Calculated properties

clean (100) surface of silicon with p(2×2) ordering of buckled dimers, surface Si atom (bonded to 3 Si, and to C of the adsorbate; 0.3 Å below the adsorbate-free surface's top heavy atom) beside reacted acetylacetone (enol) (split into C5H7O (on Si) and OH (on Si)), surface coverage 0.85 nm⁻² / HSE06 ΔSCF on r2SCAN+rVV10 geometries (remark: other products may be lower) / core-level Si 2p3/2 binding energy (from the vacuum level of the adsorbate-free surface, calibrated to one measured line): 104.73 eV / core-level Si 2p3/2 binding-energy shift (relative to the substrate's own line): 0.44 eV